Calculated properties

DFT-r2SCAN predicts that the point defect Cd_Zn[0] (next to 4 S) in trigonal Zn2Cd2S3Se (space group P3m1, #156) (32-atom supercell) has an average outward displacement of the defect's nearest neighbors of 0.143 angstrom and a displacement d_max of the most displaced host atom of 0.162 angstrom.
DFT (LDA) predicts that tetragonal ZnNi4 (space group I4/m, #87) has a net spin moment of 0.22 μ_B/atom.
DFT-r2SCAN gives the point defect F_O (next to 3 Bi) in triclinic Bi4MgO8 (space group P-1, #2) (6.25% F substitution) a net spin magnetisation per cell of 1 μB and a maximum local spin moment of 0.191 μB.
r²SCAN+D3(BJ) predicts that a neutral Cd-on-Te antisite (next to 4 Cd) in CdZnTe2 (space group P-4m2) (32-atom cell) (remark: doubtful) has a net spin magnetisation per cell of 2 μB and a maximum local spin moment of 0.217 μB.
r²SCAN+rVV10 predicts that the (100) tetragonal Pt2Co surface (space group I4/mmm, #139) (d_slab = 5.4 Å) has a net spin moment of 0.97 μ_B/atom.
DFT-r2SCAN gives the (100) orthorhombic GaPd2Sr2 surface (space group Immm, #71) (d_slab = 8.6 Å) a workfunction of 2.70 eV.
DFT-r2SCAN predicts that Mg4Rh2SnGe (space group P-6m2) has a calculated electronic band gap of 0.00 eV.
vdW-DF2 gives the point defect v_P[0] in orthorhombic AlInPAs (space group I212121, #24) (32-atom supercell, elemental reference states) (remark: doubtful: it includes the strain energy of another functional's geometry) a formation enthalpy of 2.46 eV.
DFT (LDA) gives the point defect He_i[0] in tetragonal AlNb2Sb3 (space group P-4m2, #115) (24-atom supercell) a DOS near EF (about ±0.4 eV) of 0.295 states/eV per atom.
DFT-PBEsol gives a neutral Al-on-Y antisite in YAlO3 (space group R-3c) (40-atom cell, from the pure elements) a formation enthalpy of 3.31 eV.
DFT-PBEsol gives the (001) monoclinic Pt4Fe3Ti2 surface (space group C2/m, #12) (d_slab = 7.7 Å) a workfunction of 4.44 eV.
r²SCAN+D3(BJ) gives monoclinic ZrHfS2Te2 (space group Cm, #8) an avg. interlayer spacing of 6.470 angstrom.
r²SCAN+SOC gives monoclinic TiZr2C2 (space group C2/m, #12) a DOS near EF (about ±0.4 eV) of 0.441 states/eV per atom.
MACE-MPA-0 (machine-learned potential) gives cubic MnZrSr2O6 (space group Fm-3m, #225) (remark: not the ground state) a shear modulus (VRH average) of 80.78 GPa, an E_VRH of 205.1 GPa, a C11 of 273.7 GPa, a C12 of 85.77 GPa, a C44 of 73.03 GPa and a Poisson's ratio (Hill) of 0.270.
DFT-r2SCAN gives the point defect Li_Zr[0] in cubic SnRhZrLi (space group F-43m, #216) (32-atom supercell, elemental reference states) a formation enthalpy of 2.12 eV.
DFT-PBEsol predicts that a neutral In vacancy (next to 3 Ca, 6 In and 3 Pd) in CaPdIn4 (space group P21/m) (24-atom cell) has a DOS near EF (about ±0.4 eV) of 0.434 states/eV per atom.